Computed values

With WC, we obtain for a two-dimensional crystal of ZrTe2 [P-3m1, trigonal] (4-layer) a WF of 4.94 eV.
Calculations on the (10-10) surface of PtTe [P63/mmc] (18.3 Å film) with DFT (PBE) yield a density of electronic states g(E) within roughly 0.2 eV on either side of the Fermi level of 0.535 states/eV per atom.